Simulation summary

PET-MAD-S 1.6 (machine-learned potential) gives Sn6As2PSe6 (space group C2/m) (remark: doubtful: it includes the strain energy of another functional's geometry) a mixing enthalpy with respect to R-3m Sn2PSe2 and R-3m Sn2AsSe2 of 2.009 meV atom⁻¹.